First-principles data

We ran LAK on r2SCAN geometries on Hf-substituted InGaZnO4 (R3m, 25% of the In sublattice, 3.1×10²¹ cm⁻³) (Ga/Zn layer-ordered crystal, periodic neutral dopants, pristine r2SCAN cell, no SOC) (remark: not checked against measurements) and found that its electron Fermi energy (E_F − E_c) with the donors replaced by host atoms and their electrons compensated by jellium is 1.961 eV.

We ran r²SCAN on Ta-substituted InGaZnO4 (R3m, 25% of the Zn sublattice, 3.1×10²¹ cm⁻³) (crystalline, Ga and Zn in distinct layers, ordered neutral dopants, lattice constants fixed at pristine r2SCAN values, dopant site symmetry m, SOC neglected) (remark: not checked against measurements; another form is close in energy, and other methods may prefer it; the Fermi level is uncertain) and found that its E_F − E_CBM is 2.534 eV.

When β-Ga2O3 (C2/m) with F on 1.67% of the O sites (9.5×10²⁰ cm⁻³) (periodic array of neutral dopants, site beside 3 Ga (1 of them tetrahedral), at the undoped r2SCAN lattice, site symmetry m, no spin-orbit coupling) is calculated with LAK on r2SCAN geometries (remark: not checked against measurements; another form is close in energy, and other methods may prefer it), the ε_F − ε_c for rigid undoped-host bands at matched electron concentration is 1.024 eV and the density of states at E_F with the host bands unperturbed and E_F shifted to give the same electron concentration is 1.7e+21 per eV per cm³.

We ran TASK on r2SCAN geometries on crystalline GaAs (F-43m) containing 6.25 Sn_Ga impurities per hundred Ga sites (1.4×10²¹ cm⁻³) (non-SOC calculation, ordered array of neutral impurities, host at its undoped r2SCAN lattice constants) (remark: not checked against measurements) and found that its ε_F − ε_c for rigid undoped-host bands at matched electron concentration is 0.816 eV and its density of states at E_F with the host bands unperturbed and E_F shifted to give the same electron concentration is 6.2e+21 per eV per cm³.

When bulk GaAs (F-43m) in which 3.12% of the arsenic sites are occupied by selenium (impurity density 6.9×10²⁰ cm⁻³) (non-SOC calculation, ordered array of neutral impurities, host at its undoped r2SCAN lattice constants) is calculated with TASK on r2SCAN geometries (remark: not checked against measurements), the ε_F − ε_c for rigid undoped-host bands at matched electron concentration is 0.656 eV and the density of states at E_F with the host bands unperturbed and E_F shifted to give the same electron concentration is 3.4e+21 per eV per cm³.

We ran TASK on r2SCAN geometries on ZnO in the P63mc structure containing 8.8×10²⁰ niobium impurities per cubic centimeter on 2.08% of the zinc lattice positions (periodic array of neutral dopants, at the undoped r2SCAN lattice, site symmetry m, no spin-orbit coupling) (remark: not checked against measurements; another form is close in energy, and other methods may prefer it; dopant states pin the Fermi level, so the carrier count is an estimate) and found that its ε_F − ε_c for rigid undoped-host bands at matched electron concentration is 1.267 eV and its density of states at E_F with the host bands unperturbed and E_F shifted to give the same electron concentration is 2.2e+21 per eV per cm³.

When arsenic-doped germanium (Fd-3m) with a substitutional dopant concentration of 8.1×10²⁰ cm⁻³ (1.85 at.%) (regularly spaced neutral dopants, constrained to the pristine r2SCAN cell, no SO coupling, CBM assigned to the L point) is calculated with TASK on r2SCAN geometries (remark: not checked against measurements), the ε_F − ε_c for rigid undoped-host bands at matched electron concentration is 0.458 eV and the density of states at E_F with the host bands unperturbed and E_F shifted to give the same electron concentration is 3.9e+21 per eV per cm³.

We ran LAK on r2SCAN geometries on GaN (P63mc) with Ge on 2.08% of the Ga sites (9.2×10²⁰ cm⁻³) (periodic array of neutral dopants, at the undoped r2SCAN lattice, no spin-orbit coupling) (remark: not checked against measurements) and found that its E_F − E_CBM is 1.129 eV.

We ran r²SCAN on 4H-SiC:As (P63mc, [As] = 1.3×10²¹ cm⁻³, 2.78% of Si sites) (periodic neutral impurity centers of 3m symmetry, pseudo-cubic site with a first shell of 4 C, pristine r2SCAN lattice vectors, non-SOC calculation) (remark: not checked against measurements; another form is close in energy, and other methods may prefer it) and found that its electron Fermi energy (E_F − E_c) with the donors replaced by host atoms and their electrons compensated by jellium is 0.379 eV.

We ran TASK on r2SCAN geometries on Sb-doped Ge (Fd-3m, 3.12 at.% substitutional Sb, 1.4×10²¹ cm⁻³) (regularly spaced neutral dopants, constrained to the pristine r2SCAN cell, no SO coupling, CBM assigned to the L point) (remark: not checked against measurements; the sampled k-points may miss some valleys) and found that its E_F − E_CBM is 0.533 eV.

We ran LAK on r2SCAN geometries on Y-doped ZnO (P63mc, 6.25% of Zn sites substituted, 2.6×10²¹ cm⁻³) (non-SOC calculation, ordered array of neutral impurities, host at its undoped r2SCAN lattice constants) (remark: not checked against measurements) and found that its E_F − E_CBM is 1.690 eV.

We ran HSE06 on r2SCAN geometries on crystalline InP (F-43m) containing 6.25 Te_P impurities per hundred P sites (1.2×10²¹ cm⁻³) (non-SOC calculation, ordered array of charge-neutral dopants, undoped r2SCAN+rVV10 cell parameters) (remark: not checked against measurements) and found that its ε_F − ε_c for rigid undoped-host bands at matched electron concentration is 1.088 eV and its density of states at E_F with the host bands unperturbed and E_F shifted to give the same electron concentration is 7.3e+21 per eV per cm³.

We ran r²SCAN on bulk InAs (F-43m) in which 1.56% of the indium sites are occupied by germanium (impurity density 2.8×10²⁰ cm⁻³) (non-SOC calculation, ordered array of charge-neutral dopants, undoped r2SCAN+rVV10 cell parameters) (remark: not checked against measurements; the sampled k-points may miss some valleys) and found that its electron Fermi energy (E_F − E_c) with the donors replaced by host atoms and their electrons compensated by jellium is 1.201 eV.

When Ti-doped ZnO (P63mc, 6.25% of Zn sites substituted, 2.6×10²¹ cm⁻³) (non-SOC calculation, ordered array of neutral impurities, host at its undoped r2SCAN lattice constants) is calculated with HSE06 on r2SCAN geometries (remark: not checked against measurements), the electron Fermi energy (E_F − E_c) with the donors replaced by host atoms and their electrons compensated by jellium is 1.854 eV.

When bulk InP (F-43m) in which 3.7% of the phosphorus sites are occupied by selenium (impurity density 7.3×10²⁰ cm⁻³) (non-SOC calculation, ordered array of charge-neutral dopants, undoped r2SCAN+rVV10 cell parameters) is calculated with HSE06 on r2SCAN geometries (remark: not checked against measurements), the ε_F − ε_c for rigid undoped-host bands at matched electron concentration is 1.006 eV and the density of states at E_F with the host bands unperturbed and E_F shifted to give the same electron concentration is 4.7e+21 per eV per cm³.

When InGaZnO4 (R3m) with Ge on 25% of the In sites (3.1×10²¹ cm⁻³) (crystal with Ga and Zn in separate layers, periodic array of neutral dopants, at the undoped r2SCAN lattice, no spin-orbit coupling) is calculated with LAK on r2SCAN geometries (remark: not checked against measurements), the electron Fermi energy (E_F − E_c) with the donors replaced by host atoms and their electrons compensated by jellium is 1.961 eV.

We ran LAK on r2SCAN geometries on 4H-SiC (P63mc) with As on 2.08% of the C sites (1.0×10²¹ cm⁻³) (periodic array of neutral dopants, site beside 4 Si (hexagonal), at the undoped r2SCAN lattice, site symmetry 3m, no spin-orbit coupling) (remark: not checked against measurements; another form is close in energy, and other methods may prefer it) and found that its ε_F − ε_c for rigid undoped-host bands at matched electron concentration is 0.324 eV and its density of states at E_F with the host bands unperturbed and E_F shifted to give the same electron concentration is 6.7e+21 per eV per cm³.

When heavily phosphorus-doped 4H-SiC (P6_3mc) with 1.56% carbon-site substitution (7.6×10²⁰ cm⁻³) (ordered neutral h-site dopants, 4 Si neighbors, undoped-host lattice (r2SCAN), site sym. 3m, w/o SOC) is calculated with TASK on r2SCAN geometries (remark: not checked against measurements; another form is close in energy, and other methods may prefer it), the E_F − E_CBM is 0.350 eV.

We ran r2SCAN on r2SCAN+rVV10 geometries on 2H-MoSe2 (space group P63/mmc) doped with 2.0×10²¹ cm⁻³ rhenium occupying 12.5% of the molybdenum sites (bulk layered structure, periodically repeated neutral impurities, r2SCAN+rVV10 lattice of the pure host, spin-orbit coupling not included) (remark: not checked against measurements) and found that its ε_F − ε_c for rigid undoped-host bands at matched electron concentration is 0.228 eV and its density of states at E_F with the host bands unperturbed and E_F shifted to give the same electron concentration is 2e+22 per eV per cm³.

When 3C-SiC (F-43m) with Bi on 3.12% of the Si sites (1.5×10²¹ cm⁻³) (periodic array of neutral dopants, at the undoped r2SCAN lattice, no spin-orbit coupling) is calculated with HSE06 on r2SCAN geometries (remark: not checked against measurements), the ε_F − ε_c for rigid undoped-host bands at matched electron concentration is 0.658 eV and the density of states at E_F with the host bands unperturbed and E_F shifted to give the same electron concentration is 3.9e+21 per eV per cm³.

We ran r²SCAN on GaN in the P63mc structure containing 9.2×10²⁰ tellurium impurities per cubic centimeter on 2.08% of the nitrogen lattice positions (non-SOC calculation, ordered array of neutral impurities, host at its undoped r2SCAN lattice constants) (remark: not checked against measurements) and found that its ε_F − ε_c for rigid undoped-host bands at matched electron concentration is 1.173 eV and its density of states at E_F with the host bands unperturbed and E_F shifted to give the same electron concentration is 1.7e+21 per eV per cm³.

We ran LAK on r2SCAN geometries on phosphorus-doped Si3Ge (space group P-4m2) at a dopant concentration of 1.5×10²¹ cm⁻³ (12.5% of the germanium sites) (chemically ordered alloy, periodic neutral impurities, r2SCAN lattice of the undoped host, spin-orbit coupling neglected) (remark: not checked against measurements) and found that its ε_F − ε_c for rigid undoped-host bands at matched electron concentration is 0.499 eV and its density of states at E_F with the host bands unperturbed and E_F shifted to give the same electron concentration is 7.3e+21 per eV per cm³.

We ran LAK on r2SCAN geometries on monoclinic β-Ga2O3 (C2/m) with 1.67% of the Ga atoms replaced by Ta (6.3×10²⁰ cm⁻³) (neutral dopants periodically arranged on sites with 6-fold oxygen coordination, undoped lattice constants from r2SCAN, SOC omitted) (remark: not checked against measurements) and found that its E_F − E_CBM is 0.855 eV.

When bulk InAs (F-43m) in which 3.7% of the arsenic sites are occupied by tellurium (impurity density 6.6×10²⁰ cm⁻³) (non-SOC calculation, ordered array of charge-neutral dopants, undoped r2SCAN+rVV10 cell parameters) is calculated with TASK on r2SCAN geometries (remark: not checked against measurements; the sampled k-points may miss some valleys), the E_F − E_CBM is 1.264 eV.